Q: What does LAK on r²SCAN geometries give for an O atom (bonded to 3 In and 1 Zn at 1.92 to 2.37 Å) in underdense amorphous InGaZnO4 of density 5.53 g/cm³ (defect-free, melt-quenched sample 7) (remark: such values missed their lab check; a learned potential made the glass)?
A: The ¹⁷O quadrupolar coupling constant C_Q is -2.52 MHz.

Q: What does LAK on r²SCAN geometries give for an O atom (bonded to 4 Ga at 1.91 to 2.24 Å) in a-Ga2O3 (defect-free, melt-quenched sample 4) (remark: such values missed their lab check; a learned potential made the glass)?
A: The ¹⁷O quadrupolar coupling constant C_Q is 1.13 MHz.

Q: What does HSE06 on r²SCAN geometries give for an O atom (bonded to 3 In and 1 Ga; 3.79 Å from the defect) at interstitial H (charge -1; as H on metal; nearest metals In at 1.8 Å, In at 1.9 Å, Ga at 2.7 Å, Ga at 3.2 Å and In at 3.4 Å) in amorphous phase of In-Ga-Zn-O with 2:2:1 cation stoichiometry (remark: such values missed their lab check; a learned potential made the glass; usually not the lowest form at this charge)?
A: The ¹⁷O quadrupolar coupling constant C_Q is -3.38 MHz.

Q: What does r²SCAN with semicore states give for an O atom (bonded to 3 In at 2.04 to 2.16 Å) in amorphous In-Ga-Zn oxide (In:Ga:Zn = 3:1:2) (defect-free, quenched sample 4) (remark: such values missed their lab check; a learned potential made the glass)?
A: The ¹⁷O quadrupolar coupling constant C_Q is 5.02 MHz.

Q: What does HSE06 on r²SCAN geometries give for an O atom (bonded to 2 In and 2 Zn at 1.95 to 2.19 Å) in amorphous InZnO_x (In/Zn = 5/1) (defect-free, melt-quenched sample 2) (remark: such values missed their lab check; a learned potential made the glass)?
A: The ¹⁷O quadrupolar coupling constant C_Q is 2.42 MHz.

Q: What does DFT (r2SCAN) give for an O atom (bonded to 1 In and 3 Zn; 3.44 Å from the defect) at an O vacancy (charge 0; the missing O was bonded to 1 In and 4 Zn; nearest metals Zn at 1.7 Å, Zn at 1.7 Å, In at 2.3 Å, Zn at 2.3 Å and Zn at 2.4 Å) in amorphous InZnO_x (In/Zn = 1/5) (remark: such values missed their lab check; a learned potential made the glass; it may ionize in a larger cell)?
A: The ¹⁷O quadrupolar coupling constant C_Q is 1.50 MHz and the asymmetry parameter of the nuclear quadrupole interaction is 0.60.

Task: estimate the DFT (r2SCAN) result for an O atom (bonded to 1 In, 1 Ga and 2 Zn; 2.94 Å from the defect) at an O vacancy holding one H (charge +1; as H on metal; the missing O was bonded to 1 In and 2 Ga; nearest metals Ga at 2.1 Å, Ga at 2.4 Å, In at 2.7 Å, Zn at 3.2 Å and Zn at 3.2 Å) in amorphous phase of In-Ga-Zn-O with 2:1:2 cation stoichiometry (remark: such values missed their lab check; a learned potential made the glass).
Answer: ¹⁷O quadrupolar coupling constant C_Q 3.47 MHz and asymmetry parameter of the nuclear quadrupole interaction 0.75

Task: estimate the LAK on r²SCAN geometries result for an O atom (bonded to 2 In and 2 Zn; 2.39 Å from the defect) at an O vacancy holding one H (charge +1; as H on metal; the missing O was bonded to 3 In and 1 Zn; nearest metals In at 2.0 Å, In at 2.3 Å, In at 2.5 Å, Zn at 2.6 Å and Zn at 2.6 Å) in amorphous InZnO_x (In/Zn = 1/1) (remark: such values missed their lab check; a learned potential made the glass).
Answer: ¹⁷O quadrupolar coupling constant C_Q 1.15 MHz

Task: estimate the HSE06 on r²SCAN geometries result for an O atom (bonded to 1 In, 2 Ga and 1 Zn; 2.62 Å from the defect) at an O vacancy holding two H (charge +2; as one H on metal and a hydroxyl; the missing O was bonded to 2 In, 1 Ga and 1 Zn; nearest metals Zn at 2.0 Å, Ga at 2.1 Å, In at 2.5 Å, In at 2.9 Å and Ga at 3.2 Å) in amorphous phase of In-Ga-Zn-O with 1:2:1 cation stoichiometry (remark: such values missed their lab check; a learned potential made the glass).
Answer: ¹⁷O quadrupolar coupling constant C_Q 3.03 MHz

Task: estimate the DFT (r2SCAN) result for an O atom (bonded to 1 In and 2 Ga; 3.30 Å from the defect) at an O vacancy (charge +2; the missing O was bonded to 4 Ga; nearest metals Ga at 2.1 Å, Ga at 2.1 Å, Ga at 2.1 Å, Ga at 2.2 Å and Ga at 3.3 Å) in amorphous InGaO_x (In/Ga = 1/2) (remark: such values missed their lab check; a learned potential made the glass).
Answer: ¹⁷O quadrupolar coupling constant C_Q 5.82 MHz and asymmetry parameter of the nuclear quadrupole interaction 0.53

Task: estimate the HSE06 on r²SCAN geometries result for an O atom (bonded to 1 In and 2 Ga; 2.96 Å from the defect) at an O vacancy holding one H (charge -1; as H on metal; the missing O was bonded to 1 In and 2 Ga; nearest metals Ga at 1.7 Å, In at 1.8 Å, Ga at 2.3 Å, Ga at 3.2 Å and Ga at 3.3 Å) in amorphous phase of In-Ga-Zn-O with 1:4:1 cation stoichiometry (remark: such values missed their lab check; a learned potential made the glass; metals trap two of the electrons, and in HSE06 such forms are almost never as stable as charge +1).
Answer: ¹⁷O quadrupolar coupling constant C_Q 5.74 MHz

Task: estimate the HSE06 on r²SCAN geometries result for an O atom (bonded to 2 In, 1 Ga and 1 Zn; 3.11 Å from the defect) at an O vacancy holding one H (charge -1; as H on metal; the missing O was bonded to 2 In and 2 Zn; nearest metals Zn at 2.0 Å, In at 2.3 Å, In at 2.4 Å, Ga at 2.5 Å and Zn at 2.6 Å) in amorphous phase of In-Ga-Zn-O with 3:1:1 cation stoichiometry (remark: such values missed their lab check; a learned potential made the glass; it may ionize in a larger cell; metals trap two of the electrons, and in HSE06 such forms are almost never as stable as charge +1).
Answer: ¹⁷O quadrupolar coupling constant C_Q 3.05 MHz

Q: What does r²SCAN with semicore states give for an O atom (bonded to 3 In at 2.10 to 2.14 Å) in a-In2O3 (defect-free, melt-quenched sample 2) (remark: such values missed their lab check; a learned potential made the glass)?
A: The ¹⁷O quadrupolar coupling constant C_Q is 4.97 MHz.

Q: What does LAK on r²SCAN geometries give for an O atom (bonded to 1 In, 2 Ga and 1 Zn at 1.89 to 2.36 Å) in amorphous phase of In-Ga-Zn-O with 1:3:2 cation stoichiometry (defect-free, melt-quenched sample 2) (remark: such values missed their lab check; a learned potential made the glass)?
A: The ¹⁷O quadrupolar coupling constant C_Q is 3.64 MHz.

Task: estimate the LAK on r²SCAN geometries result for an O atom (bonded to 3 In and 1 Ga at 1.93 to 2.50 Å) in amorphous phase of In-Ga-Zn-O with 10:1:1 cation stoichiometry (defect-free, melt-quenched sample 3) (remark: such values missed their lab check; a learned potential made the glass).
Answer: ¹⁷O quadrupolar coupling constant C_Q 3.39 MHz

Task: estimate the DFT (r2SCAN) result for an O atom (bonded to 1 In and 2 Ga at 1.83 to 2.16 Å) in amorphous InGaO_x (In/Ga = 1/5) (defect-free, melt-quenched sample 1) (remark: such values missed their lab check; a learned potential made the glass).
Answer: ¹⁷O quadrupolar coupling constant C_Q 4.59 MHz and asymmetry parameter of the nuclear quadrupole interaction 0.87

Q: What does DFT (r2SCAN) give for an O atom (bonded to 2 In and 1 Zn; to 1 In and 2 Zn without the defect; 2.85 Å from the defect) at interstitial H (charge -1; as a hydroxyl; nearest metals Zn at 2.4 Å, In at 2.6 Å, Zn at 2.6 Å, In at 2.7 Å and Zn at 2.9 Å) in amorphous phase of In-Ga-Zn-O with 5:1:3 cation stoichiometry (remark: such values missed their lab check; a learned potential made the glass; it may ionize in a larger cell; metals trap two of the electrons, and in HSE06 such forms are almost never as stable as charge +1; includes a lasting rearrangement of the glass)?
A: The ¹⁷O quadrupolar coupling constant C_Q is -3.92 MHz and the asymmetry parameter of the nuclear quadrupole interaction is 0.65.

Q: What does DFT (r2SCAN) give for an O atom (bonded to 3 In at 2.07 to 2.08 Å) in amorphous InGaO_x (In/Ga = 1/1) (defect-free, melt-quenched sample 2) (remark: such values missed their lab check; a learned potential made the glass)?
A: The ¹⁷O quadrupolar coupling constant C_Q is 5.38 MHz and the asymmetry parameter of the nuclear quadrupole interaction is 0.13.

Q: What does DFT (r2SCAN) give for an O atom (bonded to 3 In and 1 Zn; 2.74 Å from the defect) at an O vacancy holding one H (charge +1; as H on metal; the missing O was bonded to 2 In, 1 Ga and 1 Zn; nearest metals In at 2.1 Å, Ga at 2.1 Å, In at 2.2 Å, Zn at 2.4 Å and Zn at 3.4 Å) in amorphous phase of In-Ga-Zn-O with 4:1:1 cation stoichiometry (remark: such values missed their lab check; a learned potential made the glass)?
A: The ¹⁷O quadrupolar coupling constant C_Q is 1.62 MHz and the asymmetry parameter of the nuclear quadrupole interaction is 0.19.

Task: estimate the DFT (r2SCAN) result for an O atom (bonded to 1 In, 1 Ga and 2 Zn at 1.82 to 2.27 Å) in amorphous phase of In-Ga-Zn-O with 1:1:2 cation stoichiometry (defect-free, melt-quenched sample 4) (remark: such values missed their lab check; a learned potential made the glass).
Answer: ¹⁷O quadrupolar coupling constant C_Q 3.19 MHz and asymmetry parameter of the nuclear quadrupole interaction 0.87

Q: What does HSE06 on r²SCAN geometries give for an O atom (bonded to 3 Ga; 3.54 Å from the defect) at an O vacancy (charge 0; the missing O was bonded to 3 Ga; nearest metals Ga at 1.4 Å, Ga at 1.5 Å, Ga at 2.1 Å, Ga at 3.2 Å and Ga at 3.3 Å) in amorphous GaZnO_x (Ga/Zn = 5/1) (remark: such values missed their lab check; a learned potential made the glass)?
A: The ¹⁷O quadrupolar coupling constant C_Q is 4.59 MHz.

Q: What does DFT (r2SCAN) give for an O atom (bonded to 3 In and 1 Ga; 3.53 Å from the defect) at an O vacancy (charge 0; the missing O was bonded to 3 In and 1 Ga; nearest metals Ga at 1.6 Å, In at 1.9 Å, In at 2.4 Å, In at 2.5 Å and In at 3.7 Å) in amorphous InGaO_x (In/Ga = 3/1) (remark: such values missed their lab check; a learned potential made the glass)?
A: The ¹⁷O quadrupolar coupling constant C_Q is 1.99 MHz and the asymmetry parameter of the nuclear quadrupole interaction is 0.82.

Task: estimate the DFT (r2SCAN) result for an O atom (bonded to 2 In and 1 Zn; 2.82 Å from the defect) at an O vacancy holding one H (charge +1; as H on metal; the missing O was bonded to 1 In, 1 Ga and 1 Zn; nearest metals Ga at 1.8 Å, In at 2.3 Å, Zn at 2.6 Å, Ga at 3.3 Å and Zn at 3.5 Å) in amorphous phase of In-Ga-Zn-O with 2:1:1 cation stoichiometry (remark: such values missed their lab check; a learned potential made the glass).
Answer: ¹⁷O quadrupolar coupling constant C_Q 5.08 MHz and asymmetry parameter of the nuclear quadrupole interaction 0.26

Task: estimate the LAK on r²SCAN geometries result for an O atom (bonded to 2 In and 2 Zn at 1.97 to 2.25 Å) in amorphous InZnO_x (In/Zn = 1/3) (defect-free, melt-quenched sample 2) (remark: such values missed their lab check; a learned potential made the glass).
Answer: ¹⁷O quadrupolar coupling constant C_Q 1.99 MHz

Task: estimate the DFT (r2SCAN) result for an O atom (bonded to 2 In and 1 Ga; 2.96 Å from the defect) at an O vacancy (charge 0; the missing O was bonded to 2 In, 1 Ga and 1 Zn; nearest metals Zn at 1.7 Å, Ga at 1.7 Å, In at 2.6 Å, In at 3.0 Å and In at 3.7 Å) in amorphous phase of In-Ga-Zn-O with 3:2:1 cation stoichiometry (remark: such values missed their lab check; a learned potential made the glass).
Answer: ¹⁷O quadrupolar coupling constant C_Q 4.72 MHz and asymmetry parameter of the nuclear quadrupole interaction 0.73

Q: What does HSE06 on r²SCAN geometries give for an O atom (bonded to 2 In and 1 Ga at 1.88 to 2.11 Å) in amorphous phase of In-Ga-Zn-O with 4:2:3 cation stoichiometry (defect-free, melt-quenched sample 1) (remark: such values missed their lab check; a learned potential made the glass)?
A: The ¹⁷O quadrupolar coupling constant C_Q is 4.53 MHz.